We ran HSE06 hybrid DFT on TiRuAl6 in P4/mmm and found that its computed band gap is 0.00 eV. We ran HSEsol on ScRhSi in P-62m and found that its computed band gap is 0.00 eV. When K4H3F in I4/mmm (external pressure of 1.5 GPa) is calculated with HSE06 hybrid DFT, the computed band gap is 4.81 eV. We ran DFT-LDA on BeAu2I3Br in Cm and found that its computed band gap is 1.16 eV.